AuTi3N [P63/mmc] / AM05 / calculated band gap: 0.00 eV
In2ScGaN4 [Cmmm] / TM / calculated band gap: 0.91 eV
Ga2PSb [Cm] / hybrid DFT (HSE06) / calculated band gap: 1.04 eV
ZnHgSeTe [Cc] / DFT (LDA) / calculated band gap: 0.00 eV